Computed values

We ran r²SCAN+rVV10 on hexagonal Cs2Na (space group P6_3/mmc) and found that its density ρ is 1.77 g cm⁻³, its formation energy ΔEcp relative to the most competing phases is 61 meV per atom, its atomization energy per atom is 0.84 eV atom⁻¹ and its density of states at the Fermi level is 0.69 per eV per atom.